First-principles data

| crystal | system | theory | remark | result |
|---|---|---|---|---|
| Si(111), with one Cl on each top Si atom | etch step (*Si)3SiCl + HCl(g) → (*Si)2SiCl2 + *SiH (HCl breaking the Si-Si back bond), 1.15 nm² cell | r2SCAN+rVV10 | other bonds change too | length of the new Si-Cl bond in the product 2.05 Å; length of the new Si-H bond in the product 1.50 Å |
| amorphous SiO2 with 4.1 OH per nm² | etch step (*O)2SiF2 + HCl(g) → (*O)SiClF2 + *OH (HCl breaking the Si-O back bond; once the site has reacted with 1 HF), at a site where one Si atom starts bonded to F at 1.57, F at 1.57, O at 1.61, O at 1.61 Å, 1.45 nm² cell | r2SCAN+rVV10 | one patch of a glass that a learned potential made; one site of one small amorphous model; the surface is metastable, as it has a lower form | length of the new Si-Cl bond in the product 2.04 Å; length of the new O-H bond in the product 0.98 Å |